DFT results

| Formula | Symmetry | System | Theory | Remark | ΔV per Al atom vs. the undoped host [Å3] |
|---|---|---|---|---|---|
| TiN (titanium nitride) | Fm-3m, cubic | ordered alloy formed by replacing 1 out of every 8 Ti atoms with Al, neutral Ti7AlN8 cell of symmetry Fm-3m | r²SCAN | good to about 1 Å³ | -2.1 |